Calculated properties

According to r2SCAN+rVV10, Cs2CuAmCl6 (space group Fm-3m) has a V/N of 28.3 A^3/atom.
At the r2SCAN+rVV10 level, monoclinic SrHfBr6 (strontium hafnium bromide) (space group C2/m, monoclinic) shows a V/N of 33.5 A^3/atom.
At the r2SCAN+U level, triclinic Na2FeU2(C2O4)6·4H2O (space group P-1, triclinic) shows a V/N of 11.1 A^3/atom.
At the r2SCAN+U+rVV10 level, monoclinic MnGa2Br2Cl6 (space group C2/m, monoclinic) shows a V/N of 27.4 A^3/atom.
According to r²SCAN, monoclinic intermetallic Ba2Ca3Ag4 (space group P21/c, monoclinic) has a V/N of 31.8 A^3/atom.
According to r2SCAN+rVV10, Na3Mg2UTe6 (space group C2/m) has a V/N of 29.4 A^3/atom.
According to r2SCAN+rVV10, rhombohedral KPd2Te3 (potassium palladium telluride) (space group R-3m, rhombohedral) has a V/N of 29.2 A^3/atom.
According to r²SCAN, orthorhombic CsSc3F10 (cesium scandium fluoride) (space group Pmma, orthorhombic) has a V/N of 14.8 A^3/atom.
According to r2SCAN+rVV10, monoclinic HgBe2Br6 (mercury beryllium bromide) (space group C2/c, monoclinic) has a V/N of 27.1 A^3/atom.
At the r2SCAN+rVV10 level, Ba2SrBi2 (space group P-3m1) shows a V/N of 44.2 A^3/atom.
According to r²SCAN, cubic intermetallic ZrRhIrIn (space group F-43m, cubic) has a V/N of 17.1 A^3/atom.
According to r²SCAN, monoclinic K3Ca2PuO6 (potassium calcium plutonium oxide) (space group C2/m, monoclinic) has a V/N of 16.0 A^3/atom.
According to r2SCAN+U, Cs2LiFe3F12 (space group R-3m) has a V/N of 15.5 A^3/atom.
According to r2SCAN+U, KMnScF6 (space group P-31c) has a V/N of 16.6 A^3/atom.
According to r²SCAN, tetragonal intermetallic YMg2Pt2 (space group I4/mmm, tetragonal) has a V/N of 19.8 A^3/atom.
According to r²SCAN, AgMgAlF6 (space group P-31c) has a V/N of 12.9 A^3/atom.